trigonal Ba3MgTaNbO9 in P3m1 was studied in HSE06, where its calculated minimum direct band gap equals 4.73 eV, its bandgap calculated with spin–orbit coupling (SOC) equals 4.49 eV and its calculated lowest direct energy gap with spin–orbit effects equals 4.65 eV.

Within HSE06, monoclinic C10H4N2S4 in P21/c is found to have a calculated minimum direct band gap of 3.05 eV and a bandgap calculated with spin–orbit coupling (SOC) of 3.05 eV.

Within HSE06, triclinic C14H14N4O2 in P-1 is found to have a calculated minimum direct band gap of 4.84 eV and a bandgap calculated with spin–orbit coupling (SOC) of 4.84 eV.

tetragonal NaNd(SeO4)2 in I-4m2 was studied in HSE06 (remark: 4f levels left out), where its calculated minimum direct band gap equals 5.78 eV.

Within HSE06, trigonal LiNpSnCl6 in P-31c is found to have a calculated minimum direct band gap of 3.47 eV.

Within HSE06, monoclinic C8H20F4O4Te in P21 is found to have a calculated minimum direct band gap of 5.87 eV, a bandgap calculated with spin–orbit coupling (SOC) of 5.75 eV and a calculated lowest direct energy gap with spin–orbit effects of 5.76 eV.

Within HSE06, tetragonal K2Mg2BiSb in P4mm is found to have a calculated minimum direct band gap of 1.52 eV, a bandgap calculated with spin–orbit coupling (SOC) of 1.07 eV and a calculated lowest direct energy gap with spin–orbit effects of 1.07 eV.

K2PuW3O12 in R-3m was studied in HSE06, where its calculated minimum direct band gap equals 2.79 eV.

monoclinic Cs3GeCl6 in P21/c was studied in r²SCAN+rVV10, where its calculated minimum direct band gap equals 0.53 eV.

Within HSE06, monoclinic La2HBr3 in C2/m is found to have a calculated minimum direct band gap of 0.62 eV.

Within HSE06, NiSO3·6H2O in R3 is found to have a calculated minimum direct band gap of 5.70 eV.

Within HSE06, trigonal RbTlCdBr6 in P312 is found to have a calculated minimum direct band gap of 2.71 eV, a bandgap calculated with spin–orbit coupling (SOC) of 2.52 eV and a calculated lowest direct energy gap with spin–orbit effects of 2.56 eV.

monoclinic RbInCrCl6 in C2 was studied in HSE06, where its calculated minimum direct band gap equals 3.02 eV.

Within r2SCAN, tetragonal Sr2Cr2OSe2F2 in I4/mmm is found to have a calculated minimum direct band gap of 0.15 eV.

Within HSE06, MgW4O12 in P1 is found to have a calculated minimum direct band gap of 0.63 eV.

K3SnSe3 in P21/c was studied in HSE06, where its calculated minimum direct band gap equals 2.59 eV, its bandgap calculated with spin–orbit coupling (SOC) equals 2.55 eV and its calculated lowest direct energy gap with spin–orbit effects equals 2.57 eV.

Within HSE06, K2TcBr6 in Fm-3m is found to have a calculated minimum direct band gap of 2.50 eV.

monoclinic Cu2ZrTeSe2 in C2/m was studied in r2SCAN, where its calculated minimum direct band gap equals 0.35 eV and its bandgap calculated with spin–orbit coupling (SOC) equals 0.23 eV.

orthorhombic BaSrMgBi2 in Cmc21 was studied in r²SCAN+rVV10, where its calculated minimum direct band gap equals 0.93 eV and its bandgap calculated with spin–orbit coupling (SOC) equals 0.25 eV.

monoclinic Rb2Cd2O3 in P21/c was studied in HSE06, where its calculated minimum direct band gap equals 1.95 eV and its bandgap calculated with spin–orbit coupling (SOC) equals 1.95 eV.

orthorhombic CsPSeS2 in Immm was studied in r²SCAN+rVV10, where its calculated minimum direct band gap equals 1.77 eV.

Within HSE06, rhombohedral Np6PuN12 in R-3 is found to have a calculated minimum direct band gap of 1.13 eV.

rhombohedral Sr4PtO6 in R-3c was studied in GW (G₀W₀@r²SCAN), where its calculated minimum direct band gap equals 4.46 eV, its Z_VBM equals 0.77, its Z(CBM) equals 0.78, its bandgap calculated with spin–orbit coupling (SOC) equals 4.41 eV and its calculated lowest direct energy gap with spin–orbit effects equals 4.41 eV.

Within HSE06, RuNbO4 in I41md is found to have a calculated minimum direct band gap of 1.46 eV.